Calculated properties

IrNiSe4 in C2/m, neutral Se vacancy (next to 2 Ir and 1 Ni), 36-atom cell by N12 -> density of states within about 0.4 eV of the Fermi level 0.484 states/eV per atom
LaYBi in I4/mmm, no. 139, substitutional Zr impurity at the La site, 1-in-10 replacement by HSE06 -> density of states within about 0.4 eV of the Fermi level 0.768 states/eV per atom
Ti2CuH2 in I4/mmm, no. 139, substitutional Ni impurity at the Cu site, 1-in-5 replacement by AM05 -> density of states within about 0.4 eV of the Fermi level 0.778 states/eV per atom
Fe4Co7Pt3 in P4mm, no. 99, substitutional Ag impurity at the Fe site (site 1 of 4), dopant: Ag, 25% by PBEsol+SOC -> density of states within about 0.4 eV of the Fermi level 1.050 states/eV per atom, net spin moment of the cell 21.75 μB, largest spin moment on one atom 2.709 μB, largest orbital moment on one atom, in size 0.114 μB
Ca5Zn2Al in Fmmm, Sn substituting for Zn, 1 in 8 by HSE06 -> density of states within about 0.4 eV of the Fermi level 0.606 states/eV per atom
La2GaSb4 in P-4m2, no. 115, neutral antisite Ga on the La sublattice, simulation box of 28 atoms by PBEsol -> density of states within about 0.4 eV of the Fermi level 0.308 states/eV per atom
CaHf3N4 in P63/mmc, no. 194, substitutional Nb impurity at the Ca site, 1-in-6 replacement by r2SCAN -> density of states within about 0.4 eV of the Fermi level 0.239 states/eV per atom
NbNi7 in P-6m2, no. 187 by HSE06 (remark: doubtful: the average over energy may be far from the value at the Fermi level itself, and can even change the other way) -> density of states within about 0.4 eV of the Fermi level 0.708 states/eV per atom
Sr2Ag4GaSn3 in C222, no. 21, substitutional Sb impurity at the Sn site (4-fold site), 1-in-9 replacement by r2SCAN -> density of states within about 0.4 eV of the Fermi level 0.419 states/eV per atom
Heusler MnFe2Si by HSE06 -> density of states within about 0.4 eV of the Fermi level 0.726 states/eV per atom, spin polarisation near the Fermi level -65.27 %, largest spin moment on one atom 3.527 μB
PdNb2S6 in C2/m, no. 12 by HSE06+D3(BJ) -> density of states within about 0.4 eV of the Fermi level 0.083 states/eV per atom
Sr2TiPd3As4 in P-4m2, no. 115 by LDA -> density of states within about 0.4 eV of the Fermi level 0.490 states/eV per atom